Computed values

| formula | space group | case | functional | result |
|---|---|---|---|---|
| Mo$_{2}$SrBaO$_{6}$ | P4/mmm | +2% isotropic strain within the (110) plane | DFT (LDA) | density of states within about 0.2 eV of the Fermi level 0.366 states/eV per atom |
| ZrTiN2 | P2/m | - | RPBE | density of states within about 0.4 eV of the Fermi level 0.397 states/eV per atom |
| FeSrCO$_{2}$ | P4/mmm | ε_[001] = +1.5%, uniaxial | RPBE | density of states within about 0.2 eV of the Fermi level 0.359 states/eV per atom; spin polarisation near the Fermi level -3.49 %; largest spin moment on one atom 2.358 μB; energy relative to the unstrained cell 2.278 meV/atom; uniaxial stress, positive in tension 4.038 GPa |
| MoReCu$_{2}$O$_{6}$ | R-3 | - | MACE-MPA-0 (machine-learned potential) | lowest optical phonon at the zone centre (negative if imaginary) 88.72 cm⁻¹ |